Computed values

When B2 Co2 Dy1 (No. 139) is calculated with DFT-r2SCAN (remark: without LO-TO splitting), the highest optical phonon frequency at Γ is 608 1/cm.
We ran DFT-r2SCAN on Ba1 O3 Sn2 (No. 15) and found that its main Raman peak position is 96 1/cm, its percentage of the total Raman spectral area in the strongest line is 24, its absolute Raman efficiency of the dominant peak is 1400 ×10⁻⁹ per cm per sr, its Raman scattering efficiency dS/dΩ summed over all modes is 5900 ×10⁻⁹ per cm per sr and its directionally averaged high-frequency permittivity is 5.40.
We ran HSE06 + spin-orbit coupling on holes in MgAl2Si2 (P-3m1) and found that its highest power factor normalised by the relaxation time at 300 K is 3.2 ×10¹⁰ W/(m K² s), its highest power factor normalised by the relaxation time at 600 K is 10 ×10¹⁰ W/(m K² s) and its highest power factor normalised by the relaxation time at 900 K is 15 ×10¹⁰ W/(m K² s).
When As3 Rb2 (No. 69) is calculated with DFT-HSE06, the high-frequency relative permittivity is 5.19, the refr. index is 2.28, the Δn is 0.423, the reflectivity below the band gap is 0.152 and the electronic polarizability is 24.0 Å³ per formula unit.
When CeSe2S (P21/m) (at 600 K) is calculated with r2SCAN+rVV10, the wavenumber below which modes carry 50% of the heat in a polycrystal with 100 nm grains is 42 1/cm and the wavenumber below which modes carry 90% of the heat in a polycrystal with 100 nm grains is 137 1/cm.
We ran r2SCAN+U on LiMnPO4 (Cmcm) and found that its average self-force constant of Li is 57 N/m, its average self-force constant of Mn is 138 N/m, its average self-force constant of P is 1003 N/m and its average self-force constant of O is 325 N/m.
We ran DFT-r2SCAN on Ge1 In4 S4 (No. 205) (evaluated at temperature T = 300 K) and found that its wavenumber below which modes carry 50% of the heat in a polycrystal with 100 nm grains is 33 1/cm and its wavenumber below which modes carry 90% of the heat in a polycrystal with 100 nm grains is 77 1/cm.
We ran DFT-r2SCAN on Be1 Se2 Zn1 (No. 31) and found that its square root of the per-axis mean-square displacement (MSD) of Zn at 298 K is 0.102 angstrom, its square root of the per-axis mean-square displacement (MSD) of Be at 298 K is 0.098 angstrom and its square root of the per-axis mean-square displacement (MSD) of Se at 298 K is 0.084 angstrom.
When electrons in In2S3 (Imm2) is calculated with HSE06 + spin-orbit coupling, the Seebeck coefficient α for a doping density of 1e+18/cm³ at 900 K is -447 uV/K, the Seebeck coefficient α for a doping density of 1e+19/cm³ at 900 K is -254 uV/K and the Seebeck coefficient α for a doping density of 1e+20/cm³ at 900 K is -98 uV/K.
When Ba3ZnB5O10(PO4) (Pmn21) (at 300 K) is calculated with DFT-r2SCAN, the median free path of the heat carriers is 13 nm, the median vg of heat-carrying phonons is 2.3 km s⁻¹ and the τ_median of heat-conducting phonons is 4.8 ps.
When Bi1 In1 O8 Ta2 (No. 2) is calculated with DFT-HSE06, the high-frequency relative permittivity is 4.90, the refr. index is 2.21, the Δn is 0.078, the reflectivity below the band gap is 0.143 and the electronic polarizability is 20.7 Å³ per formula unit.
When F6 Ir1 Rb2 (No. 164) is calculated with DFT-r2SCAN, the maximum phonon wavenumber is 600 1/cm, the arithmetic mean of the phonon frequencies is 224 1/cm, the Debye temperature from the mean lattice vibrational frequency is 429 K, the maximum phonon gap is 100 1/cm, the E_ZPE is 41.6 meV/atom and the specific heat at constant volume at 298 K is 0.413 kJ/(kg K).